Computed values

Task: estimate the r²SCAN-L result for Ti$_6$PdSb (titanium palladium antimonide) in Pm-3.
Answer: calculated band gap 0.00 eV

Q: What does HSE give for Co$_4$Ni$_5$Cu intermetallic in Cm?
A: The net magnetic moment is 1.14 μB per atom.

Q: What does HSE03 give for Mn2CoSn in F-43m?
A: The density of states within about 0.4 eV of the Fermi level is 0.163 states/eV per atom, the spin polarisation near the Fermi level is 63.63 % and the largest spin moment on one atom is 3.909 μB.

Task: estimate the GGA-PBEsol result for the (11-20) surface plane of GdAl$_2$Si$_2$ (gadolinium aluminum silicide) in P-3m1 (film thickness 6.3 Å).
Answer: net magnetic moment 1.42 μB per atom

Task: estimate the GGA-PBEsol result for a (11-20) film of FrCrSe2 (about 8 Å thick (on the ordered crystal's own axes), with Cs for the outermost Fr).
Answer: net magnetic moment 0.75 μB per atom

Task: estimate the HSE06+D3(BJ) result for a neutral Ti vacancy (site 2 of 2) in TiSnS$_2$Se$_2$ in P3m1 (48 atoms per supercell) (remark: doubtful: the cell, or its vacuum, may be too small for this result).
Answer: calculated widest gap near the Fermi level 0.510 eV and calculated gap between filled and empty levels 0.510 eV

Task: estimate the r²SCAN result for Cl on the S site (next to 3 In and 1 Mg) in MgMnIn$_4$S$_8$ (magnesium manganese indium sulfide) in R3m (site fraction 1/16) (remark: not the ground state; doubtful: the moment doesn't fit the electron count, so bands are partly filled on this k-mesh).
Answer: net spin moment of the cell 9.771 μB and largest spin moment on one atom 4.484 μB

Q: What does MS-B86bl give for the (10-11) surface plane of UHg$_2$ intermetallic in P6/mmm (film thickness 9.8 Å)?
A: The density of states within about 0.2 eV of the Fermi level is 1.809 states/eV per atom, the spin polarisation near the Fermi level is 46.40 % and the largest spin moment on one atom is 1.830 μB.

Q: What does LAK give for W on the Mo site in C15 ZrMo$_2$ in Fd-3m (6.25% W-doped)?
A: The density of states within about 0.4 eV of the Fermi level is 0.540 states/eV per atom.

Task: estimate the vdW-DF result for a neutral Li interstitial in Sc3Ga3Al2N8 in P-4 (32-atom cell).
Answer: calculated widest gap near the Fermi level 2.912 eV and calculated gap between filled and empty levels 0.000 eV

Task: estimate the MACE-MPA-0 (machine-learned potential) result for the neutral O interstitial in CaCu$_2$In intermetallic in Pmma (pure-element reservoirs, 32-atom supercell).
Answer: formation energy -3.24 eV

Task: estimate the HSE06@PBE result for Sn on the Ta site in LiTaO$_3$ (lithium tantalate) in Cmcm (site fraction 1/6).
Answer: calculated widest gap near the Fermi level 3.219 eV, calculated gap between filled and empty levels 0.898 eV, net spin moment of the cell 0.997 μB and largest spin moment on one atom 0.361 μB
When undoped LiTaO3 (R3c) is measured, the band gap is 4.7 eV.

Q: What does GGA-PBEsol give for LaMoO4 in C2/c?
A: The formation energy is -2.69 eV per atom.

Q: What does TM give for the neutral H interstitial in CsCd$_4$P$_3$ (cesium cadmium phosphide) in P4/mmm (pure-element reservoirs, 32-atom supercell) (remark: doubtful: it includes the strain energy of another functional's geometry)?
A: The formation energy is 0.60 eV.

Q: What does HSE give for Zr$_5$Fe$_4$Rh intermetallic in P4/mmm?
A: The net magnetic moment is 0.48 μB per atom.

Q: What does r²SCAN+SOC give for MgLa$_2$N$_2$ (magnesium lanthanum nitride) in I4/mmm?
A: The density of states within about 0.2 eV of the Fermi level is 0.339 states/eV per atom.

Task: estimate the SevenNet-l3i5 (machine-learned potential) result for Co on the Rh site in LaRhSn$_2$ intermetallic in R-3m (site fraction 1/8).
Answer: substitution energy 1.11 eV

Q: What does optB88-vdW give for the (110) surface plane of V$_3$Rh$_2$Pt intermetallic in P4/mmm (film thickness 5.7 Å)?
A: The work function is 4.87 eV.

Q: What does r²SCAN give for a neutral In vacancy (next to 10 In and 2 Mg) in MgIn7 in Fm-3m (32-atom cell)?
A: The mean outward shift of the defect site's first shell of neighbours is -0.081 Å and the largest shift of a host atom is 0.197 Å.

Q: What does GGA-PBEsol give for Pb substituting for Sr in SrAg2S2 in P-3m1 (1 in 9)?
A: The substitution energy is 3.47 eV.

Task: estimate the HSE result for LuInTeSe in Cm.
Answer: mean distance from Se to its 3 nearest neighbours 2.805 Å and mean distance from Te to its 3 nearest neighbours 3.066 Å

Q: What does r²SCAN give for Ba$_2$Ag$_2$Al$_2$GaSn$_3$ in C2?
A: The formation energy is -0.39 eV per atom.

Task: estimate the GGA-PBEsol result for the (11-20) surface plane of Mo$_4$InGeC$_2$ in P-6m2 (film thickness 6.2 Å).
Answer: work function 4.15 eV

Task: estimate the r²SCAN result for the (100) surface plane of TiSiNbGe$_3$ in C2 (film thickness 8.6 Å).
Answer: mean distance to the nearest neighbour 2.600 Å, distance between the film's outermost nuclei 7.033 Å and shortest distance between two atoms 2.554 Å